Q: What does r2SCAN+rVV10 give for the band of the free N-H stretch of hydrogen-bonded NH2 bonded to Si (one mode per cell) at the reacting site before the step N-HfCl(NH2)2* + NH3 → N-Hf(NH2)3* + HCl (earlier: HfCl4 binds at N-H and loses Cl as HCl, then NH3 replaces the grafted group's Cl with NH2, releasing HCl (twice)) on β-Si3N4(0001) with 6.0 NH2 and 6.0 NH per nm² (1.5 nm² cell) (remark: such values missed their lab check in r2SCAN+rVV10; rough for a hydrogen-bonded group)?
A: The 0→1 transition wavenumber (Morse oscillator estimate) is 3391 1/cm.

Q: What does r2SCAN+rVV10 give for the band of the O-H stretch of hydrogen-bonded OH bonded to Si (the lower in wavenumber of 2 such; one mode per cell) at the reacting site before the step O-H* + SiMe3(OEt) → O-SiMe2(OEt)* + CH4 on amorphous SiO2 with a surface OH density of 4.1 nm⁻² (cell covering 1.5 square nanometres) (remark: such values missed their lab check in r2SCAN+rVV10; one small patch, and a learned potential made the glass; rough for a hydrogen-bonded group)?
A: The 0→1 transition wavenumber (Morse oscillator estimate) is 3197 1/cm.

Task: estimate the r2SCAN+rVV10 result for the band of the O-H stretch of hydrogen-bonded OH bonded to two Hf (the higher in wavenumber of 2 such; one mode per cell) at the reacting site before the step O-H* + O-HfCl3* → (O)2HfCl2* + HCl (earlier: HfCl4 binds at O-H and loses Cl as HCl; one surface proton had also moved) on hydroxylated m-HfO2(001) with 7.6 bridging OH/nm² (cell covering 1.1 square nanometres) (remark: such values missed their lab check in r2SCAN+rVV10; rough for a hydrogen-bonded group).
Answer: 0→1 transition wavenumber (Morse oscillator estimate) 3341 1/cm